Simulation summary

r²SCAN+rVV10 run on magnesium orthotellurate (R3̄, rhombohedral) finished: Wad on Ag(111) (r²SCAN+rVV10) = 1.40 J m⁻², Ag(111) interface energy σ_int from r2SCAN+rVV10 = 1.65 J m⁻², r2SCAN+rVV10 wetting ratio with Ag(111) = 0.60
r²SCAN+rVV10 run on Ca3TeO6 (P21/c) finished: Wad on Ag(111) (r²SCAN+rVV10) = 0.74 J m⁻², Ag(111) interface energy σ_int from r2SCAN+rVV10 = 1.85 J m⁻², r2SCAN+rVV10 wetting ratio with Ag(111) = 0.32
r²SCAN+rVV10 run on Hf₃SnO₈ (P1̄, triclinic), partner: Ag(111), face: (1 1 0) finished: Wad on Ag(111) (r²SCAN+rVV10) = 0.90 J m⁻², r2SCAN+rVV10 wetting ratio with Ag(111) = 0.38, Ag(111) interface energy σ_int from r2SCAN+rVV10 = 2.18 J m⁻²
r²SCAN+rVV10 run on orthorhombic calcium hafnate (Pnma, orthorhombic), partner: Ag(111), face: (0 1 0) finished: Wad on Ag(111) (r²SCAN+rVV10) = 0.94 J m⁻², r2SCAN+rVV10 wetting ratio with Ag(111) = 0.40
r²SCAN+rVV10 run on wurtzite-stannite copper cadmium germanium sulfide (Pmn2₁, orthorhombic) finished: Wad on Ag(111) (r²SCAN+rVV10) = 0.78 J m⁻², Ag(111) interface energy σ_int from r2SCAN+rVV10 = 0.78 J m⁻², r2SCAN+rVV10 wetting ratio with Ag(111) = 0.33
r²SCAN+rVV10 run on germanium tetrafluoride (I4̄3m, cubic) finished: Wad on Ag(111) (r²SCAN+rVV10) = 0.22 J m⁻², r2SCAN+rVV10 wetting ratio with Ag(111) = 0.09
r²SCAN+rVV10 run on beta-zinc oxalate finished: Wad on Ag(111) (r²SCAN+rVV10) = 0.31 J m⁻², Ag(111) interface energy σ_int from r2SCAN+rVV10 = 1.30 J m⁻², r2SCAN+rVV10 wetting ratio with Ag(111) = 0.13
r²SCAN+rVV10 run on Be4OS3 (Pmn21) finished: Wad on Ag(111) (r²SCAN+rVV10) = 0.54 J m⁻², r2SCAN+rVV10 wetting ratio with Ag(111) = 0.23